[r2SCAN] Mg4SnBi [C2/c]: bare intraband plasma frequency ħω_p = 4.13 eV, minimum Drude plasma frequency over polarization directions = 3.77 eV, energy of the lowest-lying plasmon = 12.37 eV, solar absorptance of an opaque sample = 46 %, daylight transmittance of a 10 nm film = 13 %, spectral width of the indefinite-permittivity range = 0.00 eV
[r2SCAN] CuAgAu4 [C2/m]: 3d orbital population per Cu atom (occupied states) = 9.8, DOS-weighted average of E − E_F over occupied Cu 3d states = -2.30 eV, 4d orbital population per Ag atom (occupied states) = 9.9, DOS-weighted average of E − E_F over occupied Ag 4d states = -4.71 eV, 5d orbital population per Au atom (occupied states) = 9.8, DOS-weighted average of E − E_F over occupied Au 5d states = -4.44 eV
[r2SCAN] ScTaRuRh [F-43m]: theoretical VBM–CBM gap = 0.0 eV
[r2SCAN] Cs3In5Ga4 [I-4m2]: 4s orbital population per Ga atom (occupied states) = 1.2, occupied Ga 4s band centre relative to the VBM = -5.87 eV, 4p orbital population per Ga atom (occupied states) = 2.2, occupied Ga 4p band centre relative to the VBM = -2.47 eV
[r2SCAN] Li4HfIrO6 (lithium hafnium iridium oxide) [C2, No. 5]: distance to the convex hull = 42 meV per atom, cohesive energy E_c = 5.31 eV/atom, ρ_calc = 7.23 g/cm^3, formation energy E_f calculated with spin–orbit coupling (SOC) = -2.252 eV/atom, cohesive energy E_c including the spin-orbit interaction = 5.23 eV/atom
[r2SCAN] Cu8Si [I4/mmm]: 3d orbital population per Cu atom (occupied states) = 9.8, DOS-weighted average of E − E_F over occupied Cu 3d states = -3.30 eV, 3p orbital population per Si atom (occupied states) = 3.4, DOS-weighted average of E − E_F over occupied Si 3p states = -4.63 eV
[r2SCAN] LaCu2Ga2 intermetallic [I4/mmm, No. 139]: V/N = 18 Å³/atom
[r2SCAN] Y2Ni2Ge3 (yttrium nickel germanide) [Cmcm, No. 63]: ħω_p = 2.24 eV, root-mean-square Fermi velocity = 2.67 ×10⁵ m/s, bulk resistivity × electron mean free path = 30.2 ×10⁻¹⁶ Ω m², minimum plasma frequency = 1.79 eV, maximum Drude plasma frequency = 2.79 eV, product of resistivity and electron mean free path along the most favourable axis = 21.6 ×10⁻¹⁶ Ω m²
[r2SCAN] W2O3(PO4)2 [Pnma, No. 62]: ratio of bulk modulus to shear modulus = 1.18, longitudinal sound velocity v_L = 4.49 km s⁻¹, v_t = 2.84 km s⁻¹, Debye sound velocity v_D = 3.12 km s⁻¹, Debye temp. = 393 K, lower limit of lattice thermal conductivity = 1.0 W m⁻¹ K⁻¹
[r2SCAN] La3RuSn intermetallic [P-1, No. 2]: DOS at E_F with SOC = 0.75 per eV per atom
[HSE06] CrPSe [P2_13, No. 198]: theoretical direct gap E_g^dir = 2.09 eV
[r2SCAN + spin-orbit coupling] KCa2AtO6 [R3, No. 146]: r²SCAN energy gap with spin-orbit interaction = 1.80 eV
[r2SCAN+rVV10] Sn4Se3S2 [C2/m]: elastic constant C46 = -4.7 GPa
[r2SCAN] Hf6N5 [C2/m]: partial DOS of Hf 5d states at E_F per eV and Hf atom = 0.49, partial DOS of N 2p states at E_F per eV and N atom = 0.11
[r2SCAN] PdPt6Sb2 (palladium platinum antimonide) [Immm, No. 71]: average Bader charge of Pd = 0.08 e, average Bader charge of Pt = -0.35 e, average Bader charge of Sb = 1.00 e
[r2SCAN] La6Rh4Ag intermetallic [Cmcm, No. 63]: formation energy from the elements = -0.6 eV/atom
[r2SCAN] HfNb4In [Cmmm]: D(E_F) = 0.70 per eV per atom
[r2SCAN] YRuPdGe2 [I-4m2]: ρλ along the worst axis = 21.1 ×10⁻¹⁶ Ω m²
[r2SCAN+rVV10] La2CuGaSe5 [Cmc21]: ratio of bulk modulus to shear modulus = 1.82, longitudinal sound velocity v_L = 3.99 km s⁻¹, v_t = 2.25 km s⁻¹, Debye sound velocity v_D = 2.50 km s⁻¹, Debye temp. = 257 K, lower limit of lattice thermal conductivity = 0.56 W m⁻¹ K⁻¹
[r2SCAN] TlC3H2S [P-1, No. 2]: elastic constant C45 = 1.8 GPa, elastic constant C46 = 0.4 GPa, elastic constant C56 = -0.3 GPa
[r2SCAN] Y4InCBi [Cmcm]: interband contribution to ε_2 at 0.5 eV = 27, interband contribution to ε_2 at 0.75 eV = 26, interband contribution to ε_2 at 1 eV = 20, interband contribution to ε_2 at 1.25 eV = 20, interband contribution to ε_2 at 1.5 eV = 20, interband contribution to ε_2 at 2 eV = 14
[r2SCAN] Sc2PdAl6 [P-3m1]: CIE 1976 lightness = 81, a* coordinate in CIELAB color space = 0.00, CIE 1976 b* coordinate = 3, CIELAB chroma C* = 3
[r2SCAN+rVV10] KBa4Sb3O [I4/mcm, No. 140]: average Bader charge of K = 0.73 e, average Bader charge of Ba = 1.32 e, average Bader charge of Sb = -1.51 e, average Bader charge of O = -1.45 e
[r2SCAN + spin-orbit coupling] CsRbSnF4 (cesium rubidium tin fluoride) [I4mm, No. 107]: VB spin splitting = 5 meV, valence-band linear Rashba/Dresselhaus spin-splitting coefficient = 0.12 eV Å, conduction-band spin splitting Δ_c = 0.00 meV, conduction-band spin-splitting constant α = 0.07 eV Å
[r2SCAN+rVV10] AgCuTiTe3 [C2/m]: average electron effective mass = 1.10 m0
[HSE06] Fr4HgSb2 [R-3m]: theoretical direct gap E_g^dir = 1.30 eV, theoretical band gap including spin-orbit coupling = 0.99 eV, theoretical E_g^dir (with SOC) = 1.08 eV
[r2SCAN] MoPt2Ag intermetallic [P4/mmm, No. 123]: CIE 1976 lightness = 82, a* coordinate in CIELAB color space = -1, CIE 1976 b* coordinate = -2, CIELAB chroma C* = 2
[r2SCAN] VMnGe [Pnma] (remark: metallic, and in good metals electrons carry most of the heat): ratio of bulk modulus to shear modulus = 1.81, longitudinal sound velocity v_L = 4.78 km s⁻¹, v_t = 2.69 km s⁻¹, Debye sound velocity v_D = 3.00 km s⁻¹, Debye temp. = 368 K, lower limit of lattice thermal conductivity = 0.96 W m⁻¹ K⁻¹
[r2SCAN] LuRuH4 [Ama2]: interband contribution to ε_2 at 0.5 eV = 0.78, interband contribution to ε_2 at 0.75 eV = 1.7, interband contribution to ε_2 at 1 eV = 3.0, interband contribution to ε_2 at 1.25 eV = 2.8, interband contribution to ε_2 at 1.5 eV = 2.2, interband contribution to ε_2 at 2 eV = 4.8
[r2SCAN+rVV10] RbBiHg2Br8 (rubidium bismuth mercury bromide) [P-1, No. 2]: occupied Hg 5d band centre relative to the VBM = -5.79 eV, 4p orbital population per Br atom (occupied states) = 5.5, occupied Br 4p band centre relative to the VBM = -1.55 eV
[r2SCAN] ScZrZnAl [P4mm]: interband contribution to ε_2 at 0.5 eV = 40, interband contribution to ε_2 at 0.75 eV = 30, interband contribution to ε_2 at 1 eV = 24, interband contribution to ε_2 at 1.25 eV = 30, interband contribution to ε_2 at 1.5 eV = 30, interband contribution to ε_2 at 2 eV = 27
[r2SCAN] Y2Pd3AlGe4 (yttrium palladium aluminum germanide) [P-4m2, No. 115]: average Bader volume per Y atom = 15.7 Å3, average Bader volume per Pd atom = 21.0 Å3, average Bader volume per Al atom = 8.2 Å3, average Bader volume per Ge atom = 20.0 Å3